At the r2SCAN+SOC level, tetragonal Hf$_2$CN (P4/mmm) shows a density of states within about 0.2 eV of the Fermi energy of 0.207 states/eV per atom and an average Fermi velocity of 9.476 10⁵ m/s.

According to PBEsol, Mg2Cd2TeSe3 (R3m) has a crystal density of 4.608 g/cc, a mean nearest-neighbour distance of 2.611 Å, a unit-cell edge length a of 4.338 Å, a cell length c of 42.33 Å and a mean distance between the cadmium site and the 4 closest atoms of 2.666 Å.